First-principles data

Q: What does r2SCAN meta-GGA give for V_Si plus added H close to the interface between Si4O5N2 and Si(001) (at a depth of 1.0 Å in the Si from interface 1) (remark: one site in one model; the passivant doesn't stay bonded at the defect; the defect moves or rebonds away from this site; this method missed its lab check)?
A: The relaxed Si-H bond length, charge +1 is 1.458 angstrom, the harmonic ν(Si-H) at charge state +1 is 2358 cm⁻¹, the anharmonic Si-H stretch wavenumber, charge state +1 is 2295 cm⁻¹, the Si-D stretch frequency in the harmonic approximation, charge state +1 is 1696 cm⁻¹ and the Si-D stretch frequency including anharmonicity, defect charge +1 is 1664 cm⁻¹.